Q: What does DFT-r2SCAN give for N at the Σ5 (001) twist grain boundary in fcc Ir (energetically preferred interstitial position, 0.74 nm² of boundary area per solute atom) (remark: this method missed its lab check)?
A: The segregation energy relative to an interstitial site in bulk Ir (negative = favorable segregation) is -1.57 eV.